Crystal; Symmetry; Method; Magnetic moment [μB per atom]
Nb24TiLa7O72; P1; r2SCAN meta-GGA; 0.00